Simulation summary

- Al2Au2Dy [P4/nmm]: PBEsol DOS near E_F (about ±0.2 eV) 1.658 states/eV per atom, spin polarization P close to the Fermi level -74.18 %, maximum local spin moment 4.660 Bohr magnetons
- AlTiSiN [P63mc], (10-10) surface, 9.8 Å film: SOGGA (remark: doubtful: the cells may differ in a second way, such as a distortion that only some of them made, so their differences needn't come from the stated change) DOS near E_F (about ±0.2 eV) 0.554 states/eV per atom
- AgPd3(111) slab [Pm-3m], thickness t = 6.8 Å: rMS-RPBEl (remark: doubtful) DOS near E_F (about ±0.2 eV) 1.281 states/eV per atom
- sodium ozonide (NaO3) [Imm2], (010)-oriented surface, thickness t = 8.1 Å: HSE06 DOS near E_F (about ±0.2 eV) 0.222 states/eV per atom
- CuIn4Pd5 [P4/mmm]: HSE06 DOS near E_F (about ±0.2 eV) 0.286 states/eV per atom
- Mn2Fe3Pd [C2/m], (010) surface, 5.3 Å film: r²SCAN DOS near E_F (about ±0.2 eV) 0.752 states/eV per atom, spin polarization P close to the Fermi level -67.24 %, maximum local spin moment 3.888 Bohr magnetons
- Mg2NbPd3(101) slab [P4/mmm], thickness t = 8.5 Å: HSE06 DOS near E_F (about ±0.2 eV) 0.453 states/eV per atom
- AgAuCu2(110) slab [Pmmm], thickness t = 6.6 Å: HSE06 DOS near E_F (about ±0.2 eV) 0.235 states/eV per atom
- Hf6PtSe2(10-10) slab [P-62m], thickness t = 6.4 Å: HISS DOS near E_F (about ±0.2 eV) 0.723 states/eV per atom
- TiPd2Sn, (100) film, about 8 Å thick ({110} on the underlying tetragonal axes), with Rh for the outermost Pd: r²SCAN DOS near E_F (about ±0.2 eV) 0.700 states/eV per atom, spin polarization P close to the Fermi level 25.02 %, maximum local spin moment 0.970 Bohr magnetons
- Ag2Au2Mg3(0001) slab [R-3m], thickness t = 20.1 Å: r²SCAN (remark: doubtful) DOS near E_F (about ±0.2 eV) 0.252 states/eV per atom
- Co3Mn2Si(010) slab [Cmmm], thickness t = 11.9 Å: HSE06 DOS near E_F (about ±0.2 eV) 0.299 states/eV per atom, spin polarization P close to the Fermi level 5.75 %, maximum local spin moment 3.957 Bohr magnetons
- Ga2LaPd2Sc(10-10) slab [P-3m1], thickness t = 3.8 Å: HSE03+SOC (remark: doubtful) DOS near E_F (about ±0.2 eV) 0.998 states/eV per atom
- Ir2Ti3Zn3(10-10) slab [P-62m], thickness t = 6.0 Å: r2SCAN+SOC DOS near E_F (about ±0.2 eV) 0.729 states/eV per atom
- Ti3Ni [Cmcm], (001) surface, 6.1 Å film: LDA DOS near E_F (about ±0.2 eV) 1.730 states/eV per atom
- CoNi2Se4(001) slab [C2/m], thickness t = 10.6 Å: r2SCAN+SOC DOS near E_F (about ±0.2 eV) 0.737 states/eV per atom
- CTaTiZn, (11-20)-cut slab, ca. 9 Å thick, in the ordered crystal's own setting, outermost Ti sites occupied by Zr: HSE06 DOS near E_F (about ±0.2 eV) 0.378 states/eV per atom
- Mg5Y(10-10) slab [R32], thickness t = 9.6 Å: r²SCAN DOS near E_F (about ±0.2 eV) 0.731 states/eV per atom
- CuPd2Zr(100) slab [I4/mmm], thickness t = 3.9 Å: r²SCAN (remark: doubtful) DOS near E_F (about ±0.2 eV) 1.016 states/eV per atom
- HfNb2Si2, (100)-cut slab, ca. 10 Å thick, in the ordered crystal's own setting, outermost Nb sites occupied by Zr: mBEEF DOS near E_F (about ±0.2 eV) 0.644 states/eV per atom
- Mo4Nb5 [P-3m1]: PBEsol DOS near E_F (about ±0.2 eV) 0.602 states/eV per atom, Hill-averaged shear modulus G_H 83.08 GPa, VRH Young's modulus 221.9 GPa, ν (Hill average) 0.336, speed of sound (longitudinal, polycrystalline) 5.936 km s⁻¹, S-wave velocity of the polycrystalline material 2.951 km s⁻¹
- Ni2SnSb [P-6m2], (11-20) surface, 5.9 Å film: HSE06 DOS near E_F (about ±0.2 eV) 0.336 states/eV per atom
- Ga3Sr2(001) slab [Cmcm], thickness t = 6.5 Å: r2SCAN+D3(BJ) DOS near E_F (about ±0.2 eV) 0.798 states/eV per atom
- GaMgZn(11-20) slab [P-6m2], thickness t = 6.5 Å: HSE06 DOS near E_F (about ±0.2 eV) 0.288 states/eV per atom